Simulation summary

Zn2GeSiN4 (space group Pmn21) was studied in r²SCAN, where its calculated density equals 5.54 g/cm3, its energy relative to competing phases equals 40 meV per atom and its cohesive energy equals 4.44 eV per atom.